Computed values

crystal  system  theory  remark  gallium-69 contact hyperfine constant [MHz]  dipolar hyperfine coupling T(⁶⁹Ga) (A∥ = A_iso + 2T) [MHz]
Ga1 N1  defect pair of iron on the gallium site and lithium on the gallium site, charge -2, spin 5/2, about Cs symmetry, nucleus: Ga with 4 N at 1.93 to 1.96 Å, 3.21 Å from the atom with the most spin, mean of 2 alike  PBEsol on HSE06 geometries  the isotropic part lacks core polarization  11.9  1.00